Calculated properties

Crystal  System  Theory  Remark  Core-level Hf 4f7/2 binding-energy shift (relative to Hf bonded to O and 11 C in gaseous Hf(MeCp)2Me(OMe)) [eV]
hydroxylated monoclinic HfO2(-111), with 2.3 terminal OH and 2.3 bridging OH per nm²  Hf atom (in C12H15HfO; bonded to O and 10 C, and to O of the surface) of the adsorbed product of the step O-Hf(MeCp)2(OMe)* + H2O → O-Hf(MeCp)2(OH)* + MeOH (earlier: Hf(MeCp)2Me(OMe) binds at O-H and loses Me as CH4), coverage 0.76 per nm²  HSE06 ΔSCF on r2SCAN+rVV10 geometries  not checked against measurements; the product may have lower forms; less sure for a transition metal in a compound  0.51